Computed values

Calculations on K$_{2}$SbAs$_{3}$Te$_{2}$ (space group P2$_{1}$/m, No. 11) with r²SCAN+rVV10 yield a mass that the first step takes up as O2 of 4.7 %.
With r²SCAN+rVV10, we obtain for Pb2S3 (space group Pnma) a mass that the first step takes up as O2 of 25.1 %.
With r²SCAN+rVV10, we obtain for CsGaSn$_{2}$S$_{6}$ (space group P1, No. 1) a mass that the first step takes up as O2 of 3.4 %.
Calculations on TlLaTe$_{4}$ (space group P4/nbm, No. 125) with r²SCAN+rVV10 yield a mass that the first step takes up as O2 of 0.6 %.
Calculations on diarsenic tritelluride (space group P2$_{1}$/c, No. 14) with r²SCAN+rVV10 yield a mass that the first step takes up as O2 of 9.0 %.
Calculations on PbBiTe$_{4}$ (space group P$\bar{3}$m1, No. 164) with r²SCAN+rVV10 yield a mass that the first step takes up as O2 of 4.3 %.
With r²SCAN+rVV10, we obtain for Ir2Te3 (space group Pbcn) a mass that the first step takes up as O2 of 2.1 %.
With r²SCAN+rVV10, we obtain for TeS2 (space group C2) a mass that the first step takes up as O2 of 29.2 %.
With r²SCAN+rVV10, we obtain for LiBaAs (space group P$\bar{6}$m2, No. 187) a mass that the first step takes up as O2 of 1.8 %.
Calculations on CsHgAsS$_{4}$ (space group I$\bar{4}$, No. 82) with r²SCAN+rVV10 yield a mass that the first step takes up as O2 of 6.0 %.